Simulation summary

r²SCAN+rVV10//rev-vdW-DF2 predicts that the reaction Mo((CH3)3CN)2Cl2* → Mo(CH3C(CH2)(CH3)N)((CH3)3CN)Cl2* + H* on Mo(110) precovered with 9.1 CO per nm² (1.75 nm² cell) (remark: the same calculation in rev-vdW-DF2 missed its lab check on clean surfaces' barriers; the surface itself rearranges; the layer rearranges into a higher form than its reference, and a lower one may exist) has an energy of the transition state less that on the clean surface, both relative to the gas of 3.20 eV.
r²SCAN+rVV10//rev-vdW-DF2 gives Nb(CH₃)₃Cl₂* → Nb(CH₃)₃Cl* + Cl* on Si-terminated NbSi₂(101̄2) with 7.8 Cl nm⁻² preadsorbed (1.53 nm² cell) (remark: the same calculation in rev-vdW-DF2 missed its lab check on clean surfaces' barriers; the layer has a lower arrangement that the search missed; the surface itself rearranges; the layer rearranges into a higher form than its reference, and a lower one may exist; it binds differently on the clean surface) an energy of the transition state less that on the clean surface, both relative to the gas of 4.66 eV.
r²SCAN+rVV10//rev-vdW-DF2 predicts that CH₃CH₂OH* → CH₂CH₂OH* + H* on Ru(0001) already carrying 2.9 × 10¹⁴ CH₂CHCH₂/cm² (1.02 nm² cell) (remark: the same calculation in rev-vdW-DF2 missed its lab check on clean surfaces' barriers; it binds differently on the clean surface) has an energy of the transition state less that on the clean surface, both relative to the gas of 0.47 eV.
optB88-vdW//rev-vdW-DF2 predicts that the reaction Ir(EtCp)(cod)* + O* → Ir(EtCp)* + cyclo[CH(O)CH2CH2CHCHCH2CH2CH]* on Ir(111) precovered with 5.0 O per nm² (1.61 nm² cell, cod: 1,5-cyclooctadiene) (remark: the same calculation in rev-vdW-DF2 missed its lab check on clean surfaces' barriers; the clean surface's value is doubtful; DFT didn't follow the whole path; the clean surface's cell may differ in width; it binds differently on the clean surface) has an energy of the transition state less that on the clean surface, both relative to the gas of 1.86 eV.
RPBE//rev-vdW-DF2 predicts that the dissociation of SiH₃CH₃* into SiH₂CH₃* and H* on the Si-terminated CoSi₂(111) surface precovered with 16.1 Si atoms/nm² (1.12 nm² cell) (remark: it binds differently on the clean surface) has an energy of the transition state less that on the clean surface, both relative to the gas of 0.22 eV.
rev-vdW-DF2 gives MoCl₅* + Si* → MoCl₄* + SiCl* at the Si-terminated (110) facet of Mo₃Si with 8.9 Si per nm² already preadsorbed (1.35 nm² cell) (remark: this method missed its lab check on clean surfaces' barriers) an energy of the transition state less that on the clean surface, both relative to the gas of 1.32 eV.
optB88-vdW//rev-vdW-DF2 gives the reaction Rh(acac)3* → Rh(acac)2* + acac* on Rh(111) precovered with 0.6 acac per nm² (1.57 nm² cell, acac: acetylacetonate) (remark: the same calculation in rev-vdW-DF2 missed its lab check on clean surfaces' barriers; an earlier saddle may be higher; the clean surface's value is doubtful) an energy of the transition state less that on the clean surface, both relative to the gas of 0.73 eV.
optB88-vdW//rev-vdW-DF2 predicts that the reaction Al(CH3CH(CH2)CH3)3* → Al(CH3CH(CH2)CH3)2* + CH3CH(CH2)CH3* on Al-terminated RuAl(100) precovered with 1.9 tmm per nm² (1.61 nm² cell, tmm: trimethylenemethane) (remark: the same calculation in rev-vdW-DF2 missed its lab check on clean surfaces' barriers; the clean surface was searched harder than the layer; it binds differently on the clean surface) has an energy of the transition state less that on the clean surface, both relative to the gas of 0.77 eV.
r²SCAN+rVV10//rev-vdW-DF2 gives Si₂Cl₆* → 2 SiCl₃* on Si-terminated tetragonal MoSi₂(112) with 12.1 F/nm² preadsorbed (1.24 nm² cell) (remark: the same calculation in rev-vdW-DF2 missed its lab check on clean surfaces' barriers; the surface itself rearranges; may include a further rebuilding of the surface; the clean surface's value is doubtful; only an estimate, as no saddle converged; it binds differently on the clean surface) an energy of the transition state less that on the clean surface, both relative to the gas of 2.25 eV.
rev-vdW-DF2 predicts that the TiSi₂(111) surface reaction Ti(CH₃)Cl₃* → Ti(CH₃)Cl₂* + Cl* (C54 structure, Si-terminated slab, 5.9 at./nm² of preadsorbed I) (1.36 nm² cell) (remark: this method missed its lab check on clean surfaces' barriers; the layer has a lower arrangement that the search missed; it binds differently on the clean surface) has an energy of the transition state less that on the clean surface, both relative to the gas of 0.24 eV.
RPBE//rev-vdW-DF2 predicts that the dissociation of adsorbed SiCl₄ into adsorbed SiCl₃ and Cl on O-covered, Si-terminated tetragonal WSi₂(112) (2.4 O nm⁻²) (1.24 nm² cell) (remark: the layer has a lower arrangement that the search missed; counts from the reactant's rearranged layer; the top may be too high, as its layer is in a higher form than the reactant's; the clean surface's value is doubtful; it binds differently on the clean surface) has an energy of the transition state less that on the clean surface, both relative to the gas of 0.38 eV.
r²SCAN+rVV10//rev-vdW-DF2 gives the reaction AlH(CH3)2* → Al(CH3)2* + H* on Al/Rh-terminated RhAl(110) precovered with 15.8 Rh per nm² (1.01 nm² cell) (remark: the same calculation in rev-vdW-DF2 missed its lab check on clean surfaces' barriers; the clean surface was searched harder than the layer; the clean surface's value is doubtful; the top lies below the separated reactants or products) an energy of the transition state less that on the clean surface, both relative to the gas of -0.87 eV.
r²SCAN+rVV10//rev-vdW-DF2 gives the reaction Cu(P(CH3)3)(acac)* → Cu(P(CH3)3)* + acac* on Al-terminated θ-CuAl2(001) precovered with 21.9 Cu per nm² (1.83 nm² cell, acac: acetylacetonate) (remark: the same calculation in rev-vdW-DF2 missed its lab check on clean surfaces' barriers; the saddle has no imaginary mode on a rigid slab; the surface itself rearranges; counts from the reactant's rearranged layer; the layer is metastable; the clean surface's value is doubtful) an energy of the transition state less that on the clean surface, both relative to the gas of 0.53 eV.
optB88-vdW//rev-vdW-DF2 gives the reaction Sc(Me-amd)3* → Sc(CH3NC(CH3)NCH2)(Me-amd)2* + H* on Al/Sc-terminated Al3Sc(111) precovered with 10.3 Sc per nm² (2.03 nm² cell, Me-amd: N,N'-dimethylacetamidinate) (remark: the same calculation in rev-vdW-DF2 missed its lab check on clean surfaces' barriers; the barrier may be too high, as the path starts above the reactants' lowest state; the surface itself rearranges; it binds differently on the clean surface) an energy of the transition state less that on the clean surface, both relative to the gas of -4.82 eV.
rev-vdW-DF2 predicts that TaF₅* → TaF₄* + F* on Si-terminated TaSi₂(101̄2) with 15.7 F nm⁻² preadsorbed (1.53 nm² cell) (remark: this method missed its lab check on clean surfaces' barriers; the layer has a lower arrangement that the search missed; the surface itself rearranges; counts from the reactant's rearranged layer; the search may have missed a lower arrangement of the layer; may include a further rebuilding of the surface) has an energy of the transition state less that on the clean surface, both relative to the gas of 0.26 eV.
optB88-vdW//rev-vdW-DF2 predicts that the reaction NiCp(NO)* → Ni(cyclo[CCHCHCHCH])(NO)* + H* on Si-terminated NiSi2(111) precovered with 7.8 Cl per nm² (1.15 nm² cell) (remark: the same calculation in rev-vdW-DF2 missed its lab check on clean surfaces' barriers; the surface itself rearranges; the layer rearranges into a higher form than its reference, and a lower one may exist; it binds differently on the clean surface) has an energy of the transition state less that on the clean surface, both relative to the gas of 2.30 eV.
RPBE//rev-vdW-DF2 gives AlH(CH₃)₂* → Al(CH₃)₂* + H* on I-precovered, Al-terminated Al₃Ti(110) (6.4 I/nm²) (1.4 nm² cell) (remark: the layer has a lower arrangement that the search missed; the barrier may be far too high, as the path may not begin at the reactant's lowest pose; counts from the reactant's rearranged layer; the top may be too high, as its layer is in a higher form than the reactant's; it binds differently on the clean surface) an energy of the transition state less that on the clean surface, both relative to the gas of 0.98 eV.
optB88-vdW//rev-vdW-DF2 predicts that TaF₅* → TaF₄* + F* on H-precovered, Al-terminated Al₃Ta(110) (17.2 H/nm²) (1.4 nm² cell) (remark: the same calculation in rev-vdW-DF2 missed its lab check on clean surfaces' barriers; the surface itself rearranges; the search may have missed a lower arrangement of the layer; may include a further rebuilding of the surface; it binds differently on the clean surface) has an energy of the transition state less that on the clean surface, both relative to the gas of 1.40 eV.
rev-vdW-DF2 predicts that the reaction Ni(CH2CHCH2)(Cp)* → Ni(CH2CHCH2)* + (Cp)* on Al/Ni-terminated NiAl(110) precovered with 12.8 Al per nm² (0.94 nm² cell) (remark: this method missed its lab check on clean surfaces' barriers; the barrier may be far too high, as the path may not begin at the reactant's lowest pose; the saddle has no imaginary mode on a rigid slab; DFT didn't follow the whole path; it binds differently on the clean surface; the clean surface's value is doubtful) has an energy of the transition state less that on the clean surface, both relative to the gas of -1.54 eV.
r²SCAN+rVV10//rev-vdW-DF2 gives AlH(CH₃)₂* dissociation to Al(CH₃)₂* and H* on the Al/Ir-terminated IrAl(110) surface at a preadsorbed F coverage of 9.8 nm⁻² (1.02 nm² cell) (remark: the same calculation in rev-vdW-DF2 missed its lab check on clean surfaces' barriers; the layer has a lower arrangement that the search missed; the saddle has no imaginary mode on a rigid slab; the surface itself rearranges; the layer rearranges into a higher form than its reference, and a lower one may exist; the search may have missed a lower arrangement of the layer; may include a further rebuilding of the surface; the clean surface was searched harder than the layer; the clean surface's value is doubtful; it binds differently on the clean surface) an energy of the transition state less that on the clean surface, both relative to the gas of -1.44 eV.
rev-vdW-DF2 gives the reaction Si2Cl6* → SiCl2SiCl3* + Cl* on Ni-terminated δ-Ni2Si(100) (axes b < a < c) precovered with 3.8 CO per nm² (1.05 nm² cell) (remark: this method missed its lab check on clean surfaces' barriers; the layer rearranges into a higher form than its reference, and a lower one may exist; DFT didn't follow the whole path; it binds differently on the clean surface; the clean surface's value is doubtful) an energy of the transition state less that on the clean surface, both relative to the gas of 0.61 eV.
RPBE//rev-vdW-DF2 gives the reaction SiH4* → SiH3* + H* on Si-terminated PtSi(011) (axes b < a < c) precovered with 3.8 CH3 per nm² (1.58 nm² cell) (remark: it binds differently on the clean surface) an energy of the transition state less that on the clean surface, both relative to the gas of 0.26 eV.
rev-vdW-DF2 predicts that SiH₂I₂* → SiH₂I* + I* on CsCl-type RuSi(110), Ru/Si termination, 6.2 CO per nm² precoverage (0.97 nm² cell) (remark: this method missed its lab check on clean surfaces' barriers; the saddle has no imaginary mode on a rigid slab; the clean surface's value is doubtful) has an energy of the transition state less that on the clean surface, both relative to the gas of 1.92 eV.
RPBE//rev-vdW-DF2 predicts that the reaction Ni(tmeda)Cl2* → Ni(CH3N(CH2)CH2CH2N(CH3)CH3)Cl2* + H* on Ni/Si-terminated NiSi(111) precovered with 3.9 I per nm² (1.54 nm² cell, tmeda: tetramethylethylenediamine) (remark: the barrier may be too high, as the path starts above the reactants' lowest state; the barrier may be too low, as DFT didn't follow the whole path; may be bound too weakly, as this method favours another spin; it binds differently on the clean surface) has an energy of the transition state less that on the clean surface, both relative to the gas of 1.05 eV.